[a search for surface states (r2SCAN)] BaAu2O4 (space group I4_1/a), face: (1 0 1), atoms: as cut: computed part of the gap that surface states fill = 1.84 eV